According to r2SCAN+SOC, Co6AuP4 (space group P-6m2) has a magnetic anisotropy constant of 0.0093 MJ/m³ and a magnetic anisotropy energy of 0.0024 meV per magnetic atom.